DFT results

Formula  Case  Functional  Remark  Size of the quadrupole coupling C_Q of ⁷¹Ga (mean over 15 sites where that is Ga) [MHz]  Size of the quadrupole coupling C_Q of ⁷¹Ga (lowest of 15 sites where that is Ga) [MHz]  Size of the quadrupole coupling C_Q of ⁷¹Ga (highest of 15 sites where that is Ga) [MHz]  Scatter (1σ) of the size of the quadrupole coupling C_Q of ⁷¹Ga (over 15 sites where that is Ga) [MHz]  Size of the quadrupole coupling C_Q of ⁷¹Ga (mean over the 11 sites where it's bonded to 3 O and 1 H) [MHz]  Size of the quadrupole coupling C_Q of ⁷¹Ga (mean over the 4 sites where it's bonded to 4 O and 1 H) [MHz]
amorphous InGaZnO4 of low density (4.75 g/cm³)  nearest metal to an H on metal at interstitial H (charge -1)  HSE06 on r2SCAN geometries  such values missed their lab check; a learned potential made the glass; some sites aren't minima in HSE06; some sites include a lasting rearrangement of the glass; most sites probably have a lower form  26.4  14.2  38.2  8.3  27.0  24.8